Computed values

GeSi5 (Imm2, No. 44), strained +2.4% in shear between [100] and [001]
functional: GLLB-SC
orientationally averaged effective hole mass (harmonic average): 0.226 m0

Co3Cu4Al (P3m1, No. 156)
functional: r2SCAN
magnetic moment: 0.68 μB per atom

ordered Mg0.5Zn0.5O (P3m1, No. 156)
functional: PBEsol
energy relative to the Pc phase: 1.32 meV per atom

GeS (R3m), +0.75% biaxial strain in the (0001) plane
functional: r2SCAN
remark: doubtful: it relaxed to a cell whose proportions differ from the given one's by over 8%
energy difference ΔE with respect to the unstrained lattice: 0.483 meV per atom
average in-plane stress (tensile positive): 0.515 GPa